{"formula": "Ga2InSe4", "sg": "P-42m", "xc": "r2SCAN+rVV10", "Vzz at the In nucleus [×10²¹ V/m²]": -2.31, "ηQ(In)": 0.00, "magnitude of e²qQ/h at the In site [MHz]": 43.1, "highest nuclear quadrupole resonance frequency of indium [MHz]": 7.18, "Vzz at the Ga nucleus [×10²¹ V/m²]": -0.91, "ηQ(Ga)": 0.62}
{"formula": "BiGaKH", "sg": "P3m1", "xc": "r2SCAN+rVV10", "Vzz at the H nucleus [×10²¹ V/m²]": 0.74, "ηQ(H)": 0.00, "magnitude of e²qQ/h at the H site [MHz]": 0.051, "highest nuclear quadrupole resonance frequency of hydrogen [MHz]": 0.038}
{"formula": "ReCs2I6", "sg": "Fm-3m", "xc": "r2SCAN+rVV10", "Vzz at the Cs nucleus [×10²¹ V/m²]": 0.03, "ηQ(Cs)": 0.00, "magnitude of e²qQ/h at the Cs site [MHz]": 0.0025, "highest nuclear quadrupole resonance frequency of cesium [MHz]": 0.0005, "Vzz at the I nucleus [×10²¹ V/m²]": 48.9, "ηQ(I)": 0.00}
{"formula": "ZnFe14Cr", "sg": "Cmmm", "xc": "DFT (r2SCAN)", "Vzz at the Cr nucleus [×10²¹ V/m²]": 1.36, "ηQ(Cr)": 0.84, "magnitude of e²qQ/h at the Cr site [MHz]": 4.93, "highest nuclear quadrupole resonance frequency of chromium [MHz]": 2.74, "Vzz at the Zn nucleus [×10²¹ V/m²]": 2.39, "ηQ(Zn)": 0.20}
{"formula": "umangite (Cu3Se2)", "xc": "DFT (r2SCAN)", "Vzz at the Se nucleus [×10²¹ V/m²]": 5.57, "ηQ(Se)": 0.83}
{"formula": "CrRhTe4", "sg": "P2/m", "xc": "r2SCAN+rVV10", "Vzz at the Cr nucleus [×10²¹ V/m²]": -0.34, "ηQ(Cr)": 0.91, "magnitude of e²qQ/h at the Cr site [MHz]": 1.24, "highest nuclear quadrupole resonance frequency of chromium [MHz]": 0.702, "Vzz at the Rh nucleus [×10²¹ V/m²]": 0.98, "ηQ(Rh)": 0.82}
{"formula": "Co3OF5", "sg": "Pmn21", "xc": "r2SCAN+U", "Vzz at the O nucleus [×10²¹ V/m²]": -3.87, "ηQ(O)": 0.06, "magnitude of e²qQ/h at the O site [MHz]": 2.40, "highest nuclear quadrupole resonance frequency of oxygen [MHz]": 0.719}
{"formula": "VPbK2Cl6", "sg": "P-1", "xc": "r2SCAN+U+rVV10", "Vzz at the K nucleus [×10²¹ V/m²]": -1.04, "ηQ(K)": 0.50, "magnitude of e²qQ/h at the K site [MHz]": 1.52, "highest nuclear quadrupole resonance frequency of potassium [MHz]": 0.790, "Vzz at the Pb nucleus [×10²¹ V/m²]": 3.39, "ηQ(Pb)": 0.57}
{"formula": "AgPt2Ir", "sg": "R-3m", "xc": "DFT (r2SCAN)", "Vzz at the Ag nucleus [×10²¹ V/m²]": -3.97, "ηQ(Ag)": 0.00}
{"formula": "MoIr5", "sg": "P-62m", "xc": "DFT (r2SCAN)", "Vzz at the Mo nucleus [×10²¹ V/m²]": 1.26, "ηQ(Mo)": 0.00, "magnitude of e²qQ/h at the Mo site [MHz]": 0.669, "highest nuclear quadrupole resonance frequency of molybdenum [MHz]": 0.201}
{"formula": "InPdRh2Sc4", "sg": "R-3m", "xc": "DFT (r2SCAN)", "Vzz at the Pd nucleus [×10²¹ V/m²]": 1.95, "ηQ(Pd)": 0.00, "magnitude of e²qQ/h at the Pd site [MHz]": 31.1, "highest nuclear quadrupole resonance frequency of palladium [MHz]": 9.33, "Vzz at the In nucleus [×10²¹ V/m²]": -0.51, "ηQ(In)": 0.00}
{"formula": "MnTeS", "sg": "F-43m", "xc": "DFT (r2SCAN)", "Vzz at the S nucleus [×10²¹ V/m²]": -2.47, "ηQ(S)": 0.05, "magnitude of e²qQ/h at the S site [MHz]": 4.15, "highest nuclear quadrupole resonance frequency of sulfur [MHz]": 2.07}